Calculated properties

Within OFR2, Zr4BN3 (space group #221) (pressurized to 8 GPa) is found to have a volume of 12.1 Å³/atom.

Within PBEsol, Hg3ZnTe4 (space group #160) is found to have a volume of 32.9 Å³/atom.

Within PET-OMat-S (machine-learned potential), Cu2InSn (space group #59) (geometry optimized from Pmmn) is found to have a bulk modulus of 70 GPa.

Sn2TiS4Se2 (space group #156) was studied in AK13, where its mean electron effective mass equals 0.71 m_e.